Q: What does DFT-r2SCAN give for GaAlNP (#156)?
A: The lattice constant a is 3.514 Å and the lattice constant c is 5.799 Å.

Task: estimate the DFT-HSE06 result for an indium-for-aluminum substitution (InAl) in K$_2$H$_2$AlOF$_5$ (#63) (1-in-4 replacement).
Answer: lattice constant a 9.860 Å, lattice constant b 8.126 Å, lattice constant c 7.684 Å, mean distance from the doped site to its 6 nearest neighbours 2.071 Å and change in volume per atom 5.760 %

Task: estimate the DFT-HSE06 result for a zirconium-for-titanium substitution (ZrTi) in TiC$_2$O$_6$ (#14) (1-in-4 replacement).
Answer: lattice constant a 4.804 Å, lattice constant b 8.051 Å, lattice constant c 7.041 Å, mean distance from the doped site to its 6 nearest neighbours 2.058 Å and change in volume per atom 4.303 %

Task: estimate the DFT-r2SCAN result for Sc2Co2GeSi (P4mm).
Answer: lattice constant a 3.816 Å, lattice constant c 6.339 Å, density 5.549 g/cm³, mean distance to the nearest neighbour 2.468 Å and mean distance from Sc to its 8 nearest neighbours 2.760 Å

Task: estimate the DFT-PBEsol result for a mercury-for-indium substitution (HgIn) (site 6 of 7) in In$_7$AlPSb$_7$ (#6) (7.14% Hg substitution).
Answer: lattice constant a 6.599 Å, lattice constant b 5.618 Å, lattice constant c 10.98 Å, mean distance from the doped site to its 10 nearest neighbours 3.295 Å and change in volume per atom -0.413 %

Q: What does DFT-r2SCAN give for OsGa$_2$ (#70)?
A: The lattice constant a is 4.718 Å, the lattice constant b is 8.257 Å and the lattice constant c is 8.706 Å.

Task: estimate the DFT-r2SCAN result for Pb substituting for Ga (site 3 of 7) in Ga7P2As4Sb (R3m) (1 in 21).
Answer: lattice constant a 4.028 Å, lattice constant c 69.68 Å, mean distance from the doped site to its 4 nearest neighbours 2.788 Å and change in volume per atom 2.126 %

Task: estimate the DFT-PBEsol result for Cr$_3$Pd (#223).
Answer: lattice constant a 4.597 Å, density 8.968 g/cm³, mean distance to the nearest neighbour 2.367 Å and mean distance from Cr to its 14 nearest neighbours 2.671 Å

Task: estimate the DFT-r2SCAN result for CsAsF4 (C2).
Answer: lattice constant a 8.366 Å, lattice constant b 4.933 Å, lattice constant c 6.758 Å, density 3.732 g/cm³, mean distance to the nearest neighbour 2.029 Å and mean distance from Cs to its 10 nearest neighbours 3.211 Å

Q: What does DFT-r2SCAN give for a nickel-for-titanium substitution (NiTi) in L12 TiPd$_3$ (1-in-8 replacement)?
A: The lattice constant a is 3.890 Å, the mean distance from the doped site to its 12 nearest neighbours is 2.754 Å and the change in volume per atom is -0.620 %.

Task: estimate the DFT-r2SCAN result for Ti3VTe6 (R-3).
Answer: lattice constant a 6.760 Å and lattice constant c 19.55 Å

Task: estimate the DFT-r2SCAN result for Ru substituting for Ta (3-fold site) in Ba5Ta4O15 (P-3m1) (1 in 4).
Answer: lattice constant a 5.782 Å, lattice constant c 11.79 Å, mean distance from the doped site to its 3 nearest neighbours 1.839 Å and change in volume per atom -1.125 %